Computed values

HISS predicts that Si-site V near the boundary between SiO₂ and polar-face 4H-SiC (4H-SiC(0001̄)/SiO₂, C face, interface 2, 1.3 Å inside the SiC, site coordination 4 C) (remark: one site in one model; shallow levels aren't counted) has a lowest-formation-energy charge state with the Fermi level at the valence band edge of 4H-SiC of 1 e and a q at EF = E_CBM (4H-SiC) of -1 e.